Simulation summary

Calculations on trigonal Sn2Ge5Si (P3m1, trigonal) with DFT-r2SCAN yield an enthalpy of formation of 0.1 eV atom⁻¹.

Calculations on rhombohedral GePb3C3Sn (R3m, rhombohedral) with DFT-HSE06 yield an enthalpy of formation of 1.2 eV atom⁻¹.

Calculations on rhombohedral Zr2AlC (R3m, rhombohedral) with DFT-PBEsol yield an enthalpy of formation of -0.7 eV atom⁻¹.

Calculations on Hg2Zn2SeTe3 (P-4m2) with DFT-PBEsol yield an enthalpy of formation of -0.3 eV atom⁻¹.

With DFT-HSE06, we obtain for tetragonal TiWC (I41md, tetragonal) an enthalpy of formation of -0.5 eV atom⁻¹.

Calculations on tetragonal SrLaCo2N2 (P-4m2, tetragonal) with DFT-HSE06 (remark: doubtful: a missing or small moment may come from starting with too little spin, or none) yield an enthalpy of formation of -0.4 eV atom⁻¹.

With DFT-r2SCAN, we obtain for tetragonal CaAu2In (P4/mmm, tetragonal) an enthalpy of formation of -0.6 eV atom⁻¹.

Calculations on cubic HfWGa4 (F-43m, cubic) with DFT-HSE06 yield an enthalpy of formation of 0.1 eV atom⁻¹.